Calculated properties

Formula, Case, Theory, Remark, Result
an O vacancy near the interface of Al2O3 on cation-terminated In0.5Ga0.5As(001), "1.0 Å into the amorphous Al2O3 from interface 1, the upper cation-terminated (001) face of In0.5Ga0.5As against Al2O3, total charge 0, reaction: the O vacancy + H2 → 2 H on its cations", RPBE, one path at one site in one model; not checked against measurements, E_IS relative to neutral site + H2(g) 0.90 eV; ΔE_TS vs. neutral site + H2(g) 1.24 eV; energy change from the isolated neutral site and gaseous H2 to the final state -0.20 eV
O vacancy near the interface of SiO2 on the ±c polar faces of 4H-SiC, "1.2 Å into the amorphous SiO2 from interface 2, the C face, (000-1), of 4H-SiC against SiO2, total charge 0, reaction: among the atoms of Si-Si + H2, a step that breaks H-H and forms Si-H and Si-H", HISS, one path at one site in one model; not checked against measurements, E_IS relative to neutral site + H2(g) -0.01 eV; energy change from the isolated neutral site and gaseous H2 to the final state -2.32 eV
an O vacancy near the interface of amorphous SiO2 on monolayer MoS2, "8.0 Å into the amorphous SiO2 from interface 1, total charge 0, reaction: Si-Si + H2 → Si-H + H-Si", HISS, one path at one site in one model; may include a change elsewhere in the stack; not checked against measurements, E_IS relative to neutral site + H2(g) 0.25 eV; ΔE_TS vs. neutral site + H2(g) 2.49 eV; energy change from the isolated neutral site and gaseous H2 to the final state -0.97 eV
single oxygen vacancy near the interface between (100)-oriented orthorhombic HfO2 and the amorphous SiO2 beneath it, "5.0 Å into the amorphous SiO2 from interface 1, total charge 0, reaction: Si-Si + H2 → Si-H + H-Si", hybrid DFT (HSE06), one path at one site in one model; may include a change elsewhere in the stack; not checked against measurements, E_IS relative to neutral site + H2(g) 0.04 eV; ΔE_TS vs. neutral site + H2(g) 2.15 eV; energy change from the isolated neutral site and gaseous H2 to the final state -0.66 eV
intact Al-O bond near the interface of amorphous Al2O3 on single-layer MoS2, "2.1 Å into the amorphous Al2O3 from interface 1, total charge 0, reaction: Al-O + H2 → Al-H + H-O", RPBE, one path at one site in one model; may include a change elsewhere in the stack; not checked against measurements, E_IS relative to neutral site + H2(g) 1.28 eV; ΔE_TS vs. neutral site + H2(g) 2.89 eV
an O vacancy near the interface of amorphous La2O3 on amorphous SiO2, "2.4 Å into the amorphous La2O3 from interface 1, total charge 0, reaction: the O vacancy + H2 → 2 H on its cations", RPBE, "one path at one site in one model; the start was held apart, and is no minimum; a lower spin state wasn't relaxed; not checked against measurements", E_IS relative to neutral site + H2(g) 0.44 eV
regular arsenic-arsenic bond near the interface of Al2O3 with the arsenic-terminated (001) face of GaAs, "1.5 Å into the GaAs from interface 2, the lower As-terminated (001) face of GaAs against Al2O3, total charge 0, reaction: among the atoms of As-As + H2, a step that breaks As-As, As-H, As-H, O-Al and Al-H and forms As-H, As-H and As-H", HISS, one path at one site in one model; an end point may not be fully relaxed; not checked against measurements, E_IS relative to neutral site + H2(g) 0.03 eV; energy change from the isolated neutral site and gaseous H2 to the final state -0.28 eV